- Ge, vacancy–sulfur complex (VGe–SGe), at the measured lattice, charge +1, spin 1/2, about Cs symmetry, nucleus: S with 3 Ge at 2.41 Å, part of the defect, 3.95 Å from the atom with the most spin: r²SCAN on HSE06 geometries (remark: probably depends on the cell's size; sensitive to the k-mesh; the isotropic part lacks core polarization) isotropic ³³S hyperfine coupling a -0.10 MHz, axial ³³S hyperfine coupling b (A∥ = a + 2b) 0.13 MHz
- InGaZnO$_4$ (indium gallium zinc oxide) [P2/m], zinc–nitrogen complex (ZnGa–NO), cation-ordered model, O sublattice site surrounded by 2 Ga + 2 Zn at 1.99 Å on average, spin moment 2 μB at charge +2 and 1 μB at charge +1, higher-energy local minimum at charge +2: HISS (remark: one charge is never the lowest (negative U); such barriers missed their lab check, and real ones can be far lower) classical capture barrier from the configuration-coordinate curves (electron capture at charge +2) 0.11 eV, Marcus capture barrier (electron capture at charge +2) 0.12 eV, classical capture barrier from the configuration-coordinate curves (hole capture at charge +1) 0.01 eV, Marcus capture barrier (hole capture at charge +1) 0.00 eV
- bare Nb(110), ordered monolayer of the phosphonic acid C6H7O3P (R-PO(OH)2 → RPO3H* + ½ H2, R = phenyl), 4.34 molecules per nm², 2 per cell: r²SCAN+rVV10 on rev-vdW-DF2 geometries (remark: this kind of calculation missed its lab check; such changes were mostly too negative) change in work function on coating -2.68 eV
- T-phase (P42/nmc) Hf$_{0.5}$Zr$_{0.5}$O$_2$ (101) film with 6 layers of metal ions and vacuum on both sides, indexed with a 3.6 × 3.6 × 5.2 Å unit cell, Hf and Zr alternating plane by plane, unpassivated faces, 1 Zn at Hf sites plus 1 vacant O site per 45 Å² cell, dopants in the next-to-outermost cation layer: PBEsol on r²SCAN+rVV10 geometries (remark: not checked against measurements; the doped film is only metastable) solution energy (taking up wurtzite ZnO and giving off monoclinic HfO2) 0.462 eV per Zn, change on doping in the vacuum-level step (face near the dopants minus far face) -0.84 eV
- bare tetragonal SrTiO3(001), TiO2-ended, ordered monolayer of the thiol C18H38S (R-SH → RS* + H*, R = octadecyl, H* on a surface anion), 4.95 molecules/nm², 3 per cell: r²SCAN+rVV10 on rev-vdW-DF2 geometries (remark: this kind of calculation missed its lab check; such changes were mostly too negative; protons moved, so the layer isn't quite the equation's product) change in work function on coating (the step in the vacuum level, with no band bending) -0.15 eV
- bare Ir(111), Hf atom (bonded to 4 N, and to 2 Ir of the surface) of intact adsorbed Hf(NEtMe)4, coverage 0.63 per nm²: r²SCAN+rVV10 shortest bond length Hf-N 2.05 Å, longest bond length Hf-N 2.37 Å, shortest bond length Hf-Ir (to the surface) 2.86 Å, longest bond length Hf-Ir (to the surface) 2.92 Å, height above the adsorbate-free surface's top heavy atom 2.6 Å
- Si$_4$O$_5$N$_2$ on (001)-oriented Si, added Cl atom (bonded to 1 Si at 2.04 Å; 2.9 Å into the amorphous Si4O5N2 from the interface) at a Si dangling bond (backed by two N and one O) with added Cl (charge 0; 2.3 Å into the amorphous Si4O5N2 from the interface) in a stack: PBEsol ΔSCF on HSE06 geometries (remark: atoms' shifts narrowly missed their lab check; one small model of the interface) core-level Cl 2p3/2 binding energy (from the valence band maximum of Si, calibrated to one measured line) 199.49 eV
- a free-standing (100) film of 8 cation layers cut from anatase (I41/amd) TiO2, 2×1 cell, with 2 × (O replaced by 2 Cl) on each face per 72 Å² cell: r²SCAN+rVV10 (remark: not checked against measurements; these methods wrongly put other TiO2 phases below rutile) energy relative to the bulk rutile (P42/mnm) phase and free HCl and H2O at 0 K 104.0 meV per cation, energy of the crystal that it was cut from relative to the bulk rutile (P42/mnm) phase -4.3 meV per cation
- ordered Hf$_{0.5}$Zr$_{0.5}$O$_2$ [Pc], oxygen–tungsten complex (O$_{i}$–W$_{Hf}$), polar orthorhombic phase, Hf and Zr in alternate (001) planes, charge +1, spin 1/2, about C1 symmetry, nucleus: Zr with 8 O at 2.13 to 2.46 Å, 4.4 Å from the atom with the most spin: PBEsol on HSE06 geometries (remark: hardly checked against measurements for such a metal; this charge is never the stable one; the isotropic part lacks core polarization) axial ⁹¹Zr hyperfine coupling b (A∥ = a + 2b) -2.89 MHz
- the gas-phase protolysis CuCl + CH3CH2OH → Cu(CH3CH2O) + HCl: PBE0-D3(BJ)//ωB97X-D3(BJ) (remark: the same calculation in ωB97M-V missed its lab check on transition metals' reaction enthalpies) reaction enthalpy at 298 K 124.8 kJ/mol
- amorphous In-Ga-Zn oxide (In:Ga:Zn = 10:1:1), H atom (neighbours In at 1.81 Å (which has 5 O); nearest O at 2.51 and 2.70 Å) at interstitial H (charge -1; as H on metal; nearest metals In at 1.8 Å, In at 2.6 Å, In at 2.9 Å, In at 3.0 Å and In at 3.1 Å): LAK on r²SCAN geometries (remark: such values missed their lab check, which had only other elements; a learned potential made the glass; the structure isn't a minimum in HSE06; usually not the lowest form at this charge) quadrupole coupling C_Q of ²H 0.050 MHz, field-gradient asymmetry η 0.04
- GaN(10-10), with one NH2 on each top Ga and one H on each top N, Cl atom (no bond to the surface; accepting 5 H bonds from N) of reacted HCl (split into Cl (with no bond to the surface) and H (on N)), coverage 1.01 per nm²: r²SCAN on r²SCAN+rVV10 geometries (remark: other products may be lower) Bader charge of Cl (ground state) -0.78 e, Bader charge of Cl (with the core hole, counting its charge) 0.01 e, adsorbate's gain of Bader electrons with the core hole (which overstates the charge transfer) 0.20
- cubic Y$_2$O$_3$ [Ia$\bar{3}$], vacancy–silicon complex (VO–SiY), charge +2, spin 1/2, on the Y site with 6 O at a mean 2.28 Å, about C1 symmetry, nucleus: Y with 5 O at 2.19 to 2.41 Å, 4.08 Å from the atom with the most spin: HSE06 (remark: hardly checked against measurements for such a metal; the orbital term is left out, and may be large; the isotropic part lacks core polarization) principal ⁸⁹Y hyperfine value (smallest in size) -72.9 MHz, principal ⁸⁹Y hyperfine value (middle in size) -73.3 MHz, principal ⁸⁹Y hyperfine value (largest in size) -88.6 MHz
- the reaction Ta((CH3)3CN)(N(CH3)2)3(g) + 3 [Al(CH3)2Cl]2(g) → Al3Ta(s) + 3 Al(CH3)Cl2(g) + CH3C(CH2)CH3(g) + 3 CH3NCH2(g) + 5/4 C2H4(g) + HCN(g) + 3/2 H2(g) + 11/2 CH4(g): ωB97M(2) with measured sublimation enthalpies and rev-vdW-DF2's formation energy of the solid (remark: the same calculation in ωB97M-V missed its lab check) reaction enthalpy at 298 K 8.35 eV
- ZrO$_2$ in the monoclinic P21/c phase, in-plane lattice fixed to the polar phase's (011) plane at -2% biaxial strain, most stable orientation of this phase: PBEsol (remark: not checked against measurements) energy relative to the polar Pca21 film -43.5 meV per formula unit
- BN [F$\bar{4}$3m], sulfur–carbon complex (SN–CN), charge +1, spin 1/2, about Cs symmetry, nucleus: N with 4 B at 1.53 to 1.59 Å, 2.57 Å from the atom with the most spin, mean of 2 alike: r²SCAN on HSE06 geometries net spin on the atom (in its Voronoi cell) 0.027 electrons